formula  space group  method  result  experiment
Cd3BeS4  P-43m  DFT-HSE06  calculated smallest valence-to-conduction band separation at the same k-point 2.76 eV; calculated SOC-corrected band gap 2.76 eV  -
Rb3K3NiBr8  R-3m, No. 166  DFT-HSE06  calculated smallest valence-to-conduction band separation at the same k-point 4.13 eV  -
Rb2NaIn3Br6  C2/m, No. 12  DFT-HSE06  calculated smallest valence-to-conduction band separation at the same k-point 3.33 eV; calculated SOC-corrected band gap 3.20 eV  -
Cs3KAu2O  Immm  DFT-r2SCAN  calculated smallest valence-to-conduction band separation at the same k-point 0.68 eV; calculated SOC-corrected band gap 0.45 eV  -
HgGa4As4S  R3m, No. 160  DFT-HSE06  calculated smallest valence-to-conduction band separation at the same k-point 1.08 eV; calculated SOC-corrected band gap 0.97 eV; calculated SOC-corrected minimum direct gap 0.97 eV  -
CaEu2OsO6  P21/c, No. 14  DFT-HSE06  calculated smallest valence-to-conduction band separation at the same k-point 0.16 eV  -
Cu2ZnSnTe2Se2  Fmm2, No. 42  DFT-HSE06  calculated smallest valence-to-conduction band separation at the same k-point 0.37 eV; calculated SOC-corrected band gap 0.17 eV; calculated SOC-corrected minimum direct gap 0.27 eV  -
RbMn3O6  C2/m, No. 12  r²SCAN+U  calculated smallest valence-to-conduction band separation at the same k-point 1.39 eV  -
Yb2O2(CO3)  Cmcm, No. 63  DFT-HSE06  calculated smallest valence-to-conduction band separation at the same k-point 4.71 eV  -
Li2ZnPdF8  Cmmm  DFT-HSE06  calculated smallest valence-to-conduction band separation at the same k-point 3.63 eV; calculated SOC-corrected band gap 3.43 eV  -
LuYCr2O8  F222, No. 22  DFT-HSE06  calculated smallest valence-to-conduction band separation at the same k-point 2.31 eV  -
BiRuO4  Cmcm  DFT-HSE06  calculated smallest valence-to-conduction band separation at the same k-point 2.12 eV  -
La3YO6  R-3, No. 148  DFT-HSE06  calculated smallest valence-to-conduction band separation at the same k-point 5.38 eV; calculated SOC-corrected band gap 5.37 eV  -
PbCdMnCl6  P-31c, No. 163  r²SCAN+U+rVV10  calculated smallest valence-to-conduction band separation at the same k-point 3.78 eV; calculated SOC-corrected band gap 3.04 eV  -
C12H19N3O5  C2, No. 5  DFT-HSE06  calculated smallest valence-to-conduction band separation at the same k-point 4.86 eV; calculated SOC-corrected band gap 4.83 eV  -
Bi2NiO6  P42/mnm, No. 136  GW (G0W0 from HSE06)  calculated smallest valence-to-conduction band separation at the same k-point 0.70 eV; Z(VBM) 0.71; Z factor at the conduction band edge 0.76  -
ScTaCo2Sb2  Pmn21, No. 31  DFT-HSE06  calculated smallest valence-to-conduction band separation at the same k-point 1.28 eV; calculated SOC-corrected band gap 1.21 eV; calculated SOC-corrected minimum direct gap 1.28 eV  -
C26H20N2O2S4  P-1, No. 2  DFT-HSE06  calculated smallest valence-to-conduction band separation at the same k-point 1.54 eV; calculated SOC-corrected band gap 1.51 eV  -
CsYTeSe  R3m, No. 160  DFT-HSE06  calculated smallest valence-to-conduction band separation at the same k-point 2.56 eV; calculated SOC-corrected band gap 1.93 eV; calculated SOC-corrected minimum direct gap 2.29 eV  -
BaAsN  P-6m2, No. 187  DFT-HSE06  calculated smallest valence-to-conduction band separation at the same k-point 0.81 eV; calculated SOC-corrected band gap 0.33 eV; calculated SOC-corrected minimum direct gap 0.72 eV  -
FrVOCl4  C2, No. 5  DFT-HSE06  calculated smallest valence-to-conduction band separation at the same k-point 2.53 eV; calculated SOC-corrected band gap 2.52 eV  -
CsLiUI6  P-31c, No. 163  r²SCAN+U  calculated smallest valence-to-conduction band separation at the same k-point 1.55 eV; calculated SOC-corrected band gap 1.20 eV  -
GaH4Br  P1  DFT-HSE06  calculated smallest valence-to-conduction band separation at the same k-point 4.10 eV; calculated SOC-corrected band gap 3.54 eV; calculated SOC-corrected minimum direct gap 4.08 eV  -
InAsSe3  C2/m, No. 12  DFT-HSE06  calculated smallest valence-to-conduction band separation at the same k-point 0.88 eV; calculated SOC-corrected band gap 0.87 eV  -
KGdW2O8  C2/c  DFT-HSE06  calculated smallest valence-to-conduction band separation at the same k-point 4.71 eV; calculated SOC-corrected band gap 4.63 eV  band gap = 4.3 eV (single crystal)
Lu3Au3Sb4  I-43d, No. 220  DFT-HSE06  calculated smallest valence-to-conduction band separation at the same k-point 1.18 eV; calculated SOC-corrected band gap 0.92 eV; calculated SOC-corrected minimum direct gap 1.05 eV  -
Sr3O(CO4)  I4/mcm, No. 140  DFT-HSE06  calculated smallest valence-to-conduction band separation at the same k-point 6.60 eV; calculated SOC-corrected band gap 6.58 eV  -
Ag2Pd(SO4)2  P-1, No. 2  DFT-HSE06  calculated smallest valence-to-conduction band separation at the same k-point 3.32 eV; calculated SOC-corrected band gap 3.20 eV  -
C14H13BN6ORuS  P-1  DFT-HSE06  calculated smallest valence-to-conduction band separation at the same k-point 3.66 eV; calculated SOC-corrected band gap 3.63 eV  -
C8H18Cl6N10P6  P-1, No. 2  DFT-HSE06  calculated smallest valence-to-conduction band separation at the same k-point 5.09 eV; calculated SOC-corrected band gap 5.03 eV  -
AgIrF6  R-3  DFT-HSE06  calculated smallest valence-to-conduction band separation at the same k-point 1.39 eV  -
Na2Y3(TeO3)4Cl3  C2/c  DFT-HSE06  calculated smallest valence-to-conduction band separation at the same k-point 4.69 eV; calculated SOC-corrected band gap 4.65 eV; calculated SOC-corrected minimum direct gap 4.65 eV  -